intermetallic MgRuPtAl in No. 216
functional: PBEsol
Θ_D (elastic): 430.3 K

ordered Ge0.25Si0.75O2 in No. 10
functional: PBEsol
Θ_D (elastic): 1021 K

TaHf3C2N2 in No. 65
functional: PBEsol
Θ_D (elastic): 549.3 K

Li4Rb2PSb in No. 25
functional: PBEsol+D4
Θ_D (elastic): 234.2 K

WRu2Ir in P4/mmm
functional: PBEsol
Θ_D (elastic): 472.5 K

scandium copper selenide (ScCuSe2) in No. 113
functional: PBEsol
Θ_D (elastic): 315.7 K

barium gold germanide (Ba2Au3Ge) in No. 25
functional: r²SCAN
Θ_D (elastic): 155.8 K

magnesium cadmium tin phosphide (MgCdSn2P4) in No. 82
functional: r²SCAN
Θ_D (elastic): 310.0 K